* GaAlAsSb (space group P3m1): PBEsol0 (remark: doubtful: the run may have ended in a false, metastable or unconverged electronic or spin state) theoretical widest gap near the Fermi level 0.841 eV, theoretical gap between filled and empty levels 0.841 eV
* B5PAs2Sb2 (space group Imm2), neutral O interstitial, 50-atom cell: DFT-HSE06 theoretical widest gap near the Fermi level 1.113 eV, theoretical gap between filled and empty levels 1.113 eV
* In₂Ga₂Al₃N₇ (space group R3m), B dopant on a Ga site (site 1 of 2), 1 in 6: r²SCAN0+SOC theoretical widest gap near the Fermi level 2.912 eV, theoretical gap between filled and empty levels 2.912 eV
* In₃Al₂AsSb₄ (space group C2), neutral Al vacancy, 30-atom cell: r²SCAN+SOC theoretical widest gap near the Fermi level 0.503 eV, theoretical gap between filled and empty levels 0.000 eV
* ordered ZnSe₀.₂Te₀.₈ (space group Cm), neutral Te vacancy (site 2 of 4), 30-atom cell: SG4 theoretical widest gap near the Fermi level 1.199 eV, theoretical gap between filled and empty levels 1.199 eV
* CaCrF₅ (space group C2/c): DD-RSH-CAM theoretical widest gap near the Fermi level 10.72 eV, theoretical gap between filled and empty levels 10.72 eV, largest spin moment on one atom 2.620 μB
* CsMg₄PAs₂ (space group P4/mmm): DFT-HSE06 theoretical widest gap near the Fermi level 1.958 eV, theoretical gap between filled and empty levels 1.958 eV
* pyrochlore indium germanate, Hg dopant on an In site, 1 in 8: DFT-HSE06 theoretical widest gap near the Fermi level 2.327 eV, theoretical gap between filled and empty levels 0.000 eV, net spin moment of the cell 1 μB, largest spin moment on one atom 0.162 μB [experiment: undoped In2Ge2O7 (C2/m): band gap = 4.43 eV]
* CsRbK₂Cl₄ (space group P2/m), neutral Cl vacancy (next to 1 Cs, 3 K and 2 Rb), 32-atom cell: DFT (LDA) (remark: doubtful: the moment doesn't fit the electron count, so bands are partly filled on this k-mesh) theoretical widest gap near the Fermi level 3.830 eV, theoretical gap between filled and empty levels 0.000 eV
* rhodium(III) bromide, freestanding sheet: DFT-HSE06 theoretical widest gap near the Fermi level 2.938 eV, theoretical gap between filled and empty levels 2.938 eV
* Ba₂SrS₃ (space group P3̄m1), Ca dopant on a Ba site, 1 in 18: r²SCAN+D3(BJ)-ATM+SOC theoretical widest gap near the Fermi level 2.592 eV, theoretical gap between filled and empty levels 2.592 eV
* WMoS2Se2, sheet: HSE12s theoretical widest gap near the Fermi level 2.087 eV, theoretical gap between filled and empty levels 2.087 eV